Calculated properties

Within optB86b-vdW, Zr3N2 (R-3c) is found to have a calculated band gap of 0.0 eV.
Within DSH, CsKPdC2 (P3m1) is found to have a calculated band gap of 3.4 eV.
tetragonal Ag$_{3}$Pd (I4/mmm) was studied in HSE06 hybrid DFT, where its calculated band gap equals 0.0 eV.
Within HSE06 hybrid DFT, Lu4SnC2Sb (P-6m2) is found to have a calculated band gap of 0.0 eV.